Crystal & Space group & Functional & Remark & Result \\
\hline
Cs2Cr2UO9(NO3)2 & P-1 & r²SCAN & - & mean Bader charge (Cs) 0.94 e; mean Bader charge (Cr) 2.18 e; mean Bader charge (U) 3.07 e; mean Bader charge (N) 0.90 e; mean Bader charge (O) -0.74 e \\
KCu2VCl8 & P-1 & r2SCAN+rVV10 shifted to the HSE06 gap & - & calculated onset above band gap 0.12 eV; onset of direct absorption at 10 per μm 0.97 eV; direct absorption at 589 nm 6.2 per μm; efficiency of an ideal solar cell 0.5 μm thick by direct absorption 22.7 % \\
CaCrRhP2 & I-4m2 & r2SCAN + SOC & - & magnetic anisotropy constant 0.24 MJ/m³; magnetic anisotropy energy 0.12 meV per magnetic atom \\
LiCuMgS2 & Pccm & r²SCAN & - & electron mass (along b) 0.38 m_e; electron mass (along c) 0.46 m_e; electron mass (along a) 0.46 m_e \\
K3CeHo2S6 & C2/m & r2SCAN+rVV10 & - & site moments without the 4f moments of Ho (Ce) 0.99 μB \\
HfTi4Te10 & P-3m1 & r2SCAN+rVV10 & metallic, and in good metals electrons carry most of the heat & bulk over shear modulus 1.47; longitudinal sound speed 2.98 km/s; transverse sound speed 1.78 km/s; mean sound speed 1.97 km/s; Debye temperature 193 K; minimum lattice thermal conductivity 0.40 W/(m K) \\
CsCoFe2Cl8 & P-1 & r²SCAN & - & mean spins with what they induce (Co) 2.86 μB; mean spins with what they induce (Fe) 4.42 μB \\
HfReSi & P-62m & r²SCAN & - & bulk modulus 232 GPa \\
K3CeBr6 & P2_1/c & r2SCAN+U & - & magnetisation 0.031 T \\
Sc5GaSb2 & I4/mcm & r²SCAN & - & mean Bader basin volume (Sc) 14.0 Å³; mean Bader basin volume (Ga) 28.8 Å³; mean Bader basin volume (Sb) 38.8 Å³ \\
Ca4AgAu2 & Cm & r²SCAN & - & states at Fermi level with spin-orbit coupling 0.56 per eV per atom \\
Mg4MnSe5 & I-4 & r2SCAN+rVV10 & - & elastic constant (C16) 7.2 GPa \\
K5NaO3 & C2/m & HSE & - & calculated least direct gap 1.98 eV; calculated band gap with spin-orbit coupling 1.95 eV \\
TaV2Ru & F-43m & r²SCAN & - & mean Bader charge (Ta) 0.58 e; mean Bader charge (V) 0.59 e; mean Bader charge (Ru) -1.77 e \\
HfTi2NbC4 & P2/m & r²SCAN & - & mean Bader charge (Hf) 2.02 e; mean Bader charge (Ti) 1.80 e; mean Bader charge (Nb) 1.90 e; mean Bader charge (C) -1.88 e \\
HoIn3 & Pm-3m & r²SCAN & - & shear modulus 27.1 GPa; Young's modulus 71.1 GPa; Poisson ratio 0.31; density 8.75 g/cm³; hydrostatic bulk modulus 62.5 GPa; universal anisotropy index 0.02 \\
C5H6N4O3 & P2_1/c & r2SCAN+rVV10 & - & electron mass (at 2° from a) 1.9 m_e; electron mass (along b) 10 m_e; electron mass (at 2° from the normal to the ab plane) 34 m_e \\
CaMgGe2S6 & C2/c & r2SCAN shifted to the HSE06 gap & - & refractive index at 589 nm (along b) 2.46; refractive index at 589 nm (at 33° from a) 2.47; refractive index at 589 nm (at 22° from c) 2.57 \\
Sc2Pt2Zn & P4/mbm & r²SCAN & - & nearest neighbours (Sc–Pt) 2.66 Å; nearest neighbours (Pt–Zn) 2.79 Å \\
Cs2TlBiBr6 & P2_1/c & r2SCAN+rVV10 & - & field gradient Vzz (Bi) 1.99 ×10²¹ V/m²; field gradient's asymmetry (Bi) 0.16; quadrupole coupling size (Bi) 20.3 MHz; highest NQR line (Bi) 3.37 MHz \\
Ti4AlSnC2 & P-6m2 & r²SCAN & - & electrons per atom (filled shells, Ti 3d) 2.8; band centre from the Fermi level (filled shells, Ti 3d) -2.44 eV; electrons per atom (filled shells, Al 3p) 2.3; band centre from the Fermi level (filled shells, Al 3p) -2.49 eV; electrons per atom (filled shells, Sn 5s) 1.4; band centre from the Fermi level (filled shells, Sn 5s) -7.88 eV \\
Sr2Pd4AuBi3 & P-4m2 & r2SCAN+rVV10 & - & field gradient Vzz (Sr) -0.69 ×10²¹ V/m²; field gradient's asymmetry (Sr) 0.80; quadrupole coupling size (Sr) 5.11 MHz; highest NQR line (Sr) 0.806 MHz \\
Zr2Mn3Fe & C2 & r²SCAN & - & nearest neighbours (Mn–Mn) 2.50 Å; nearest neighbours (Mn–Fe) 2.53 Å; nearest neighbours (Zr–Fe) 2.87 Å \\
FeSnWO6 & C2/c & r2SCAN+U & - & largest spin moment within a sphere 3.49 μB \\